* cubic CoTiLiGe (F4̄3m): r2SCAN nearest neighbours (Li–Ge) 2.51 Å, nearest neighbours (Ti–Co) 2.51 Å
* monoclinic Ir₃RuBa₂O₁₂ (Cm): r2SCAN net magnetic moment 0.00 μB/atom
* orthorhombic NiYbGe₂ (Immm): r2SCAN formation energy -0.64 eV/atom
* triclinic C₁₂H₁₂O₄ (P1̄): r2SCAN+rVV10 formation energy -0.27 eV/atom
* orthorhombic ZnMgO₂ (Pmc2₁): r2SCAN distance to the next valence band 0.01 eV
* triclinic CuY₂KBr₈ (P1̄): r2SCAN+rVV10 volume 32.8 Å³/atom
* monoclinic Al₂K₂O₃F₂ (C2/m): r2SCAN + SOC valence spin splitting 0.00 meV, valence spin splitting coefficient α 0.00 eV Å, conduction spin splitting 0.00 meV, conduction spin splitting coefficient α 0.00 eV Å
* orthorhombic Ir₅Cr (Cmmm): r2SCAN reflectance (450 nm) 69 %, reflectance (550 nm) 69 %, reflectance (633 nm) 70 %, reflectance (650 nm) 70 %
* triclinic PtAg₂TlBr₈ (P1̄): r2SCAN+rVV10 field gradient Vzz (Tl) 17.3 ×10²¹ V/m², field gradient's asymmetry (Tl) 0.79, field gradient Vzz (Ag) -6.40 ×10²¹ V/m², field gradient's asymmetry (Ag) 0.39
* orthorhombic SrGe₆N₈ (Imm2): r2SCAN distance to the next valence band 0.16 eV
* triclinic Mo₂NCl₇ (P1̄): r2SCAN+U+rVV10 elastic constant (C45) -0.1 GPa, elastic constant (C46) 0.6 GPa, elastic constant (C56) 0.0 GPa
* monoclinic PtNi₂Sc₈ (C2/m): r2SCAN calculated band gap 0.00 eV
* tetragonal Pd₄ZrCa₃ (P4/mmm): r2SCAN colour CIELAB (L*) 81, colour CIELAB (a*) 3, colour CIELAB (b*) 13, colour CIELAB (C*) 14
* monoclinic In₆La₅Ba (P2/m): r2SCAN colour CIELAB (L*) 82, colour CIELAB (a*) -1, colour CIELAB (b*) 4, colour CIELAB (C*) 4
* trigonal Mo₄W₂Nb₃ (P3̄m1): r2SCAN permittivity at 633 nm (ε1) -3.4, permittivity at 633 nm (ε2) 27
* orthorhombic V₂KSbO₈ (Pnma): r2SCAN calculated least direct gap 3.48 eV, calculated band gap with spin-orbit coupling 3.42 eV
* CaAg4Cl6 (Cm): r2SCAN+rVV10 electron mass (along a) 0.32 m_e, electron mass (along b) 0.38 m_e, electron mass (normal to the ab plane) 0.42 m_e
* monoclinic Ag₅Cu₂Ca₄ (P2/m): r2SCAN elastic constant (C46) 0.7 GPa
* orthorhombic ReP₃ (Pnma): r2SCAN formation energy -0.41 eV/atom
* tetragonal Bi₂Sc₂BaO (P4/mmm): r2SCAN+rVV10 permittivity at 633 nm (ε1) 11, permittivity at 633 nm (ε2) 8.6
* Nb2S (C2/m): r2SCAN reflectance (450 nm) 50 %, reflectance (550 nm) 53 %, reflectance (633 nm) 55 %, reflectance (650 nm) 56 %
* orthorhombic Mg₃B₂O₆ (Pnnm): r2SCAN shifted to the HSE06 gap refractive index at long wavelengths 1.63, electronic permittivity 2.67, refractive index at 589 nm 1.65, birefringence at long wavelengths 0.022, birefringence at 589 nm 0.022, Abbe number 81; vs experiment: refractive index = 1.6537 (orthorhombic, at 589 nm, middle principal value)
* monoclinic Co₅Cr (C2/m): r2SCAN states at the Fermi level 0.99 per eV per atom
* tetragonal Zn₃Ag₄MgCa₂ (P4̄m2): r2SCAN states at the Fermi level 0.41 per eV per atom